According to r2SCAN+rVV10, 1-methoxy-2-methyl-2-propanol adsorbed on α-cristobalite SiO2(101) with 4.9 single silanols per nm² (adsorbed without dissociation, 0.61/nm²) has a shortest O-H···O hydrogen bond length, from surface H to acceptor O of 1.72 Å, a largest C-O bond length change, adsorbed minus free molecule of 0.012 Å and a largest O-H bond length change, adsorbed minus free molecule of 0.011 Å.